Q: What does r2SCAN give for O$_{4}$OsRb$_{2}$ (space group I4/mmm)?
A: The mass density is 6.51 g cm⁻³, the decomposition energy (negative if stable) is 90 meV/atom, the atomisation energy per atom is 4.45 eV atom⁻¹ and the density of states at the Fermi level is 0.36 per eV per atom.

Task: estimate the r2SCAN result for CoCsMn$_{3}$P$_{3}$ (space group Pmm2).
Answer: formation energy per atom -0.55 eV atom⁻¹